Simulation summary

aqueous [Mg(NH2OH)(H2O)5]²⁺, octahedral, singlet, ligand bound by 1 O on N, protonated at amine N; ligand, in any protonation state: hydroxylamine | ωB97M-V/SMD//B3LYP-D4 with no outer waters | Wiberg bond order from Mg to the ligand's O on N: 0.12 | Wiberg bond index between magnesium and the aqua ligand: 0.09